Calculated properties

r2SCAN+rVV10 with HSE06 band edges run on cubic Si(110)/orthorhombic Sc2S3(001) heterointerface finished: valence offset (film less substrate) = 1.49 eV, conduction offset (film less substrate) = 0.676 eV
r2SCAN+rVV10 with HSE06 band edges run on P-4m2 InGaSb2(100) [zincblende (110)] on R-3m RbLaS2(10-14) finished: valence offset (film less substrate) = 2.12 eV, conduction offset (film less substrate) = -1.20 eV
r2SCAN+rVV10 with HSE06 band edges run on cubic GeTe(111)/InSe(0001) [P-6m2] heterointerface finished: valence offset (film less substrate) = 1.23 eV, conduction offset (film less substrate) = 0.409 eV
r2SCAN+rVV10 with HSE06 band edges run on cubic InSb(100)/cubic CaS(100) heterointerface finished: valence offset (film less substrate) = 2.09 eV, conduction offset (film less substrate) = -1.22 eV
r2SCAN+rVV10 with HSE06 band edges run on trigonal CaCd2P2(0001)/hexagonal BN(0001) heterointerface finished: valence offset (film less substrate) = 2.78 eV, conduction offset (film less substrate) = -1.12 eV
r2SCAN+rVV10 with HSE06 band edges run on Pnma SrCaSi(001) on C2/m As2Te3(100) finished: valence offset (film less substrate) = 0.247 eV, conduction offset (film less substrate) = 0.423 eV
r2SCAN+rVV10 with HSE06 band edges run on orthorhombic AlGaN2(100) [wurtzite (11-20)]/orthorhombic MgTi2O5(110) heterointerface finished: valence offset (film less substrate) = 1.92 eV, conduction offset (film less substrate) = 1.86 eV
r2SCAN+rVV10 with HSE06 band edges run on cubic BeSe(110)/rhombohedral Al2O3(01-12) heterointerface finished: valence offset (film less substrate) = 3.21 eV, conduction offset (film less substrate) = -1.65 eV
r2SCAN+rVV10 with HSE06 band edges run on cubic ScPdSb(100)/matlockite-type PbBrF(001) heterointerface finished: valence offset (film less substrate) = 3.57 eV, conduction offset (film less substrate) = 0.706 eV
r2SCAN+rVV10 with HSE06 band edges run on cubic AgBr(110)/spinel Mg2GeO4(110) heterointerface finished: valence offset (film less substrate) = 1.43 eV, conduction offset (film less substrate) = -1.87 eV
r2SCAN+rVV10 with HSE06 band edges run on tetragonal KInTe2(110)/monoclinic LuNbO4(22-1) heterointerface finished: valence offset (film less substrate) = 3.13 eV, conduction offset (film less substrate) = -0.463 eV
r2SCAN+rVV10 with HSE06 band edges run on cubic ZrO2(110)/cubic ZnSe(110) heterointerface finished: valence offset (film less substrate) = -2.11 eV, conduction offset (film less substrate) = 0.541 eV